DFT results

Within MACE-MPA-0 (machine-learned potential), Ta5Os (space group No. 123) is found to have a c44 of 77.89 GPa, a Poisson's ratio from the Hill-averaged bulk and shear moduli of 0.373, a polycrystalline longitudinal elastic wave velocity vl of 4.561 km s⁻¹, an aggregate shear-wave velocity VS of 2.050 km s⁻¹ and a Debye temperature (elastic) of 265.3 K.
Within SevenNet-l3i5 (machine-learned potential), Ga6P2AsSb3 (space group No. 156) (lattice parameters set to Al6P2AsSb3 values) is found to have a c44 of 21.46 GPa, a Poisson's ratio from the Hill-averaged bulk and shear moduli of 0.284, a polycrystalline longitudinal elastic wave velocity vl of 4.016 km s⁻¹, an aggregate shear-wave velocity VS of 2.205 km s⁻¹ and a Debye temperature (elastic) of 248.1 K.
Sc5Ag4Cd (space group No. 123) was studied in MACE-MPA-0 (machine-learned potential), where its c44 equals 48.18 GPa, its Poisson's ratio from the Hill-averaged bulk and shear moduli equals 0.293, its polycrystalline longitudinal elastic wave velocity vl equals 4.324 km s⁻¹, its aggregate shear-wave velocity VS equals 2.340 km s⁻¹ and its Debye temperature (elastic) equals 282.7 K.
ScTi3Co8 (space group No. 160) was studied in MACE-MPA-0 (machine-learned potential), where its c44 equals 54.27 GPa, its Poisson's ratio from the Hill-averaged bulk and shear moduli equals 0.345, its polycrystalline longitudinal elastic wave velocity vl equals 5.974 km s⁻¹, its aggregate shear-wave velocity VS equals 2.907 km s⁻¹ and its Debye temperature (elastic) equals 415.3 K.
Co2Pt2Cu3 (space group No. 160) was studied in MACE-MPA-0 (machine-learned potential), where its c44 equals 54.37 GPa, its Poisson's ratio from the Hill-averaged bulk and shear moduli equals 0.327, its polycrystalline longitudinal elastic wave velocity vl equals 4.621 km s⁻¹, its aggregate shear-wave velocity VS equals 2.344 km s⁻¹ and its Debye temperature (elastic) equals 331.9 K.
CaPb2S3 (space group No. 164) was studied in SevenNet-0 (machine-learned potential), where its c44 equals 35.48 GPa, its Poisson's ratio from the Hill-averaged bulk and shear moduli equals 0.285, its polycrystalline longitudinal elastic wave velocity vl equals 3.846 km s⁻¹, its aggregate shear-wave velocity VS equals 2.109 km s⁻¹ and its Debye temperature (elastic) equals 236.5 K.
CsLiOsO4 (space group I-4) was studied in GGA-PBEsol, where its c44 equals 4.40 GPa, its Poisson's ratio from the Hill-averaged bulk and shear moduli equals 0.318, its polycrystalline longitudinal elastic wave velocity vl equals 2.414 km s⁻¹, its aggregate shear-wave velocity VS equals 1.248 km s⁻¹ and its Debye temperature (elastic) equals 150.7 K.
Within MACE-MPA-0 (machine-learned potential), CsAgRuCl6 (space group No. 149) is found to have a c44 of 5.20 GPa, a Poisson's ratio from the Hill-averaged bulk and shear moduli of 0.352, a polycrystalline longitudinal elastic wave velocity vl of 2.418 km s⁻¹, an aggregate shear-wave velocity VS of 1.155 km s⁻¹ and a Debye temperature (elastic) of 118.7 K.
Within PET-OMat-S (machine-learned potential), Ru2AgNiAl4 (space group No. 99) is found to have a c44 of 82.19 GPa, a Poisson's ratio from the Hill-averaged bulk and shear moduli of 0.299, a polycrystalline longitudinal elastic wave velocity vl of 5.663 km s⁻¹, an aggregate shear-wave velocity VS of 3.031 km s⁻¹ and a Debye temperature (elastic) of 418.5 K.
HgZn4S3Se2 (space group No. 119) was studied in Stillinger-Weber (force field), where its c44 equals 27.19 GPa, its Poisson's ratio from the Hill-averaged bulk and shear moduli equals 0.352, its polycrystalline longitudinal elastic wave velocity vl equals 4.400 km s⁻¹, its aggregate shear-wave velocity VS equals 2.104 km s⁻¹ and its Debye temperature (elastic) equals 251.6 K.
Within PET-OMat-S (machine-learned potential), TaCr8 (space group No. 139) is found to have a c44 of 87.07 GPa, a Poisson's ratio from the Hill-averaged bulk and shear moduli of 0.288, a polycrystalline longitudinal elastic wave velocity vl of 6.283 km s⁻¹, an aggregate shear-wave velocity VS of 3.428 km s⁻¹ and a Debye temperature (elastic) of 492.7 K.
Within SevenNet-l3i5 (machine-learned potential), CrRh6Au (space group No. 123) is found to have a c44 of 89.79 GPa, a Poisson's ratio from the Hill-averaged bulk and shear moduli of 0.377, a polycrystalline longitudinal elastic wave velocity vl of 5.252 km s⁻¹, an aggregate shear-wave velocity VS of 2.336 km s⁻¹ and a Debye temperature (elastic) of 321.8 K.
Within PET-OMat-S (machine-learned potential), Hf2Ir2Co2InZn (space group No. 115) is found to have a c44 of 72.22 GPa, a Poisson's ratio from the Hill-averaged bulk and shear moduli of 0.321, a polycrystalline longitudinal elastic wave velocity vl of 4.296 km s⁻¹, an aggregate shear-wave velocity VS of 2.204 km s⁻¹ and a Debye temperature (elastic) of 292.5 K.
NbCo2Cu (space group No. 139) was studied in MACE-MPA-0 (machine-learned potential), where its c44 equals 132.9 GPa, its Poisson's ratio from the Hill-averaged bulk and shear moduli equals 0.326, its polycrystalline longitudinal elastic wave velocity vl equals 5.855 km s⁻¹, its aggregate shear-wave velocity VS equals 2.974 km s⁻¹ and its Debye temperature (elastic) equals 426.0 K.
Within EAM (force field), Fe2Co4Pd (space group No. 160) is found to have a c44 of 46.09 GPa, a Poisson's ratio from the Hill-averaged bulk and shear moduli of 0.353, a polycrystalline longitudinal elastic wave velocity vl of 4.953 km s⁻¹, an aggregate shear-wave velocity VS of 2.359 km s⁻¹ and a Debye temperature (elastic) of 345.4 K.
Within MACE-MPA-0 (machine-learned potential), Hf2Re3Fe (space group No. 166) is found to have a c44 of 70.39 GPa, a Poisson's ratio from the Hill-averaged bulk and shear moduli of 0.340, a polycrystalline longitudinal elastic wave velocity vl of 4.638 km s⁻¹, an aggregate shear-wave velocity VS of 2.286 km s⁻¹ and a Debye temperature (elastic) of 299.2 K.